the reaction Ru(acac)3* → Ru(acac)2* + acac* on Ru(0001) precovered with 5.7 NH per nm², 1.59 nm² cell, acac: acetylacetonate
functional: RPBE//rev-vdW-DF2
remark: the barrier may be far too high, as the path may not begin at the reactant's lowest pose; DFT didn't follow the whole path; the clean surface's value is doubtful
ΔΔE_TS (covered − clean, each vs. gas phase): 2.16 eV

oxidation of the Ge–Si bond in GeH2(OH)-SiH3 (a cluster model of SiGe) by aqueous H2O2 in the presence of F⁻, +3 explicit H2O, [etchant] = 1 mol/L, preassociated, alternative to the lowest path, stepwise oxidation
functional: PBE0-D3(BJ)/SMD//B3LYP-D4
remark: this method missed its lab check; rough, as a constrained structure stands in for a saddle; ωB97M-V's barriers for Ge and SiGe are far above those from measured etch rates
ΔG‡(25 °C, largest rise from reactants or any earlier minimum): 84.6 kJ mol⁻¹

InAl3P4 (P-43m), Cr on Al's site, an ordered alloy
functional: r²SCAN with HSE06 band edges
remark: less sure for a partly filled d or f shell; a charge may not be stable; the host's gap may be too narrow; this method missed its lab check
(-/2-) level relative to the valence band maximum: 2.34 eV
(-/2-) level's depth below the conduction band minimum: 0.06 eV

a-GaZnO (Ga:Zn = 1:5), Zn atom (bonded to 4 O; 2.67 Å from the defect) at interstitial H (charge +1; as a hydroxyl; nearest metals Zn at 2.6 Å, Zn at 2.6 Å, Zn at 2.7 Å, Zn at 3.1 Å and Ga at 3.4 Å)
functional: HSE06 on r²SCAN geometries
remark: such values missed their lab check; a learned potential made the glass; includes a lasting rearrangement of the glass
⁶⁷Zn NMR quadrupolar coupling parameter C_Q: 24.9 MHz

ferroelectric orthorhombic hafnium oxide, Sc_Hf-Ta_Hf, charge +1, spin 1/2, about C1 symmetry, nucleus: O with 1 Sc at 2.15 Å and 2 Hf at 2.24 Å, with the most spin
functional: PBEsol on HSE06 geometries
remark: the electron may be partly the host's own
isotropic ¹⁷O hyperfine constant A_iso: -21.8 MHz
anisotropic ¹⁷O hyperfine coupling constant b (A∥ = a + 2b): -80.3 MHz
¹⁷O NQCC: -8.00 MHz
net unpaired spin inside the atomic Voronoi polyhedron: 0.541 electrons

bare CoSi2(111), ending in a Si-Co-Si trilayer, surface Co atom (bonded to 7 Si, and to P of the adsorbate; 0.2 Å below the adsorbate-free surface's top heavy atom) beside intact adsorbed PCl3, coverage 0.91 per nm²
functional: PBEsol ΔSCF on r²SCAN+rVV10 geometries
remark: its lab check passed, but had no case like this; its calibration, in a metal, may not carry over; at best metastable, as a reacted form is lower
Co 2p3/2 BE (vs. EF, one-point calibration to experiment): 778.76 eV

Si3N4/Al0.25Ga0.75N stack with interfaces on the polar Al0.25Ga0.75N faces, Si atom (bonded to 4 N at 1.73 to 1.80 Å; 1.8 Å from the defect's centre; 1.2 Å into the amorphous Si3N4 from the interface at the N face (000-1) of Al0.25Ga0.75N) at an N dangling bond (backed by two Ga and one Al) (charge +1; 0.6 Å into the Al0.25Ga0.75N from the interface at the N face (000-1) of Al0.25Ga0.75N) in a stack
functional: PBEsol ΔSCF on HSE06 geometries
remark: atoms' shifts narrowly missed their lab check; one small model of the interface; the defect has rebonded away from its first site; the frozen core made Si's shifts 12% too large in test molecules
Si 2p core-level shift (CLS) referenced to the same atom in the defect-free cell: 0.66 eV
initial-state contribution to the Si 2p core-level shift relative to the same atom without the defect: 0.71 eV
final-state contribution to the Si 2p core-level shift relative to the same atom without the defect: -0.05 eV

the reaction Ni(cyclo[C(CHCH3)CHCHCHCH])* → Ni* + cyclo[C(CHCH3)CHCHCHCH]* on Ni-terminated δ-Ni2Si(100) (axes b < a < c) precovered with 15.3 Si per nm², 1.05 nm² cell
functional: r²SCAN+rVV10//rev-vdW-DF2
remark: the same calculation in rev-vdW-DF2 missed its lab check on clean surfaces' barriers; the saddle has no imaginary mode on a rigid slab; DFT didn't follow the whole path; the saddle is mainly another motion than the bond's breaking; it binds differently on the clean surface
ΔΔE_TS (covered − clean, each vs. gas phase): 0.64 eV

Ir(111), with a quarter layer of O in fcc hollows (2×2), C atom (in C3CoNO4; bonded to O and Co) of reacted Co(CO)3(NO) (split into C2CoNO3 (on Ir) and CO (on Ir and O)), coverage 0.98 per nm²
functional: r²SCAN on r²SCAN+rVV10 geometries
remark: other products may be lower
ground-state Bader charge of C: 1.08 e
atoms-in-molecules (AIM) charge on C with the core vacancy present and its charge counted: 0.47 e
adsorbate Bader electron gain in the core-hole state (overstates charge transfer): 0.93

amorphous In-Ga-Zn oxide (In:Ga:Zn = 2:1:2), O atom (neighbours Ga at 1.89 Å (which has 5 O), Zn at 2.07 Å (3 O), Zn at 2.07 Å (4 O), Zn at 2.12 Å (5 O), Zn at 2.32 Å (4 O); 3.16 Å from the defect) at an O vacancy (charge 0; the missing O was bonded to 1 Ga and 3 Zn; nearest metals Zn at 1.2 Å, Ga at 1.9 Å, Zn at 2.3 Å, Zn at 2.6 Å and Zn at 3.6 Å)
functional: r²SCAN with a full core hole
remark: such values missed their lab check; a learned potential made the glass
O K-edge absorption onset shift relative to the same atom without the defect: -0.09 eV
E_centroid(with defect) − E_centroid(without defect) for the same atom's O K-edge absorption: -0.11 eV

trigonal Ta2C (tantalum hemicarbide) (P-3m1), point defect Bi_C
functional: r2SCAN
remark: not checked against measurements
solution energy of Bi relative to bulk Bi and diamond: 11.39 eV

elementary step cyclo[CH2CH2CH2CH2CHCH]* → cyclo[CH2CH2CH2CHCHCH]* + H* on the Al/Ru-terminated RuAl(110) surface
functional: harmonic transition-state theory on rev-vdW-DF2
remark: this method missed its lab check on barriers
log10(k1/s⁻¹), forward step, T = 200 °C: 11.9
log10(k1/s⁻¹), forward step, T = 300 °C: 12.1
log10(k1/s⁻¹), forward step, T = 400 °C: 12.2
log10 of the reverse rate coefficient in s⁻¹ per surface site at 300 °C, for unit coverages of the reacting species: 7.4
log10 of the reactive sticking probability at 300 °C: 0.0